{"compound": "vapor-phase ligand metathesis of ZrF4 with SiCl4 giving ZrClF3 and SiCl3F", "method": "PW6B95-D3(BJ)//ωB97X-D3(BJ)", "remark": "not checked against measurements; part of the path wasn't followed, so the barrier may be higher", "enthalpy change from the separated reactants to the singlet activated complex at 298 K [kJ/mol]": 39.1}
{"compound": "vapor-phase ligand metathesis of SiH(CH3)3 with SiCl(CH3)3 giving SiHCl(CH3)2 and Si(CH3)4", "method": "PBE0-D3(BJ)//ωB97X-D3(BJ)", "remark": "not checked against measurements", "enthalpy of the singlet transition state for step 1 of 2 relative to the separated reactants at 298 K [kJ/mol]": 214.3}
{"compound": "gas-phase ligand exchange Ru(acac)2(CO)2 + AlH3 → RuH(acac)(CO)2 + AlH2(acac)", "system": "acac: acetylacetonate", "method": "ωB97M-V//ωB97X-D3(BJ) (ωB97X-V for some structures)", "remark": "not checked against measurements; one step's saddle wasn't found in DFT", "enthalpy of the singlet transition state for step 1 of 2 relative to the separated reactants at 298 K [kJ/mol]": -48.7}
{"compound": "gas-phase ligand exchange Ru(acac)2(CO)2 + AlCl3 → Ru(acac)Cl(CO)2 + Al(acac)Cl2", "system": "acac: acetylacetonate", "method": "PBE0-D3(BJ)//ωB97X-D3(BJ)", "remark": "not checked against measurements", "enthalpy of the singlet transition state for step 2 of 2 relative to the separated reactants at 298 K [kJ/mol]": -126.2}
{"compound": "gas-phase ligand exchange Nb((CH3)3CN)(N(CH3)2)3 + BCl3 → Nb((CH3)3CN)(N(CH3)2)2Cl + BCl2N(CH3)2", "method": "r²SCAN-D4//ωB97X-D3(BJ)", "remark": "not checked against measurements", "enthalpy of the singlet transition state for step 2 of 2 relative to the separated reactants at 298 K [kJ/mol]": -139.8}
{"compound": "gas-phase ligand exchange Ir(acac)(cod) + AlI3 → Ir(cod)I + Al(acac)I2", "system": "acac: acetylacetonate, cod: 1,5-cyclooctadiene", "method": "PW6B95-D3(BJ)//ωB97X-D3(BJ)", "remark": "not checked against measurements", "enthalpy of the singlet transition state for step 1 of 2 relative to the separated reactants at 298 K [kJ/mol]": -79.4}
{"compound": "the gas-phase ligand exchange Rh(CH2CHCH2)3 + TiCl4 → Rh(CH2CHCH2)2Cl + Ti(CH2CHCH2)Cl3", "method": "ωB97M-V//ωB97X-D3(BJ)", "remark": "not checked against measurements; part of the path wasn't followed, so the barrier may be higher; a lower saddle may exist", "enthalpy of the singlet transition state for step 2 of 2 relative to the separated reactants at 298 K [kJ/mol]": 43.0}
{"compound": "vapor-phase ligand metathesis of Nb(CH3)3F2 with Al(CH3)3 giving Nb(CH3)4F and Al(CH3)2F", "method": "PBE0-D3(BJ)//ωB97X-D3(BJ)", "remark": "not checked against measurements", "enthalpy of the singlet transition state for step 2 of 2 relative to the separated reactants at 298 K [kJ/mol]": 11.4}